DFT results

GaN in the NaCl (B1) structure containing 6.25% zinc and 2.08% molybdenum on the metal sites, stress-free, one quasi-random Ga44Zn3MoN48 cell by r2SCAN+rVV10 => mean atomic charge of Ga from Bader analysis 1.76 e, mean atomic charge of Zn from Bader analysis 1.22 e, mean atomic charge of Mo from Bader analysis 2.33 e, mean atomic charge of N from Bader analysis -1.74 e
polar o-Hf₀.₅Zr₀.₅O₂ with 6.25% of the cations replaced by Ga and 1.56% of the O sites left vacant as compensation, clamped to the polar phase's (001) plane at +2% biaxial strain, in its own lowest orientation, one quasi-random Hf15Zr15Ga2O63 cell by r2SCAN+rVV10 => mean atomic charge of Ga from Bader analysis 2.00 e, mean atomic charge of Hf from Bader analysis 2.73 e, mean atomic charge of Zr from Bader analysis 2.69 e, mean atomic charge of O from Bader analysis -1.35 e